- amorphous InGaZnO4 of low density (4.75 g/cm³), O atom (bonded to 2 Ga and 1 Zn at 1.83 to 2.02 Å), defect-free, quenched sample 3: HSE06 on r2SCAN geometries (remark: such values missed their lab check; a learned potential made the glass) quadrupole coupling C_Q of ¹⁷O 6.08 MHz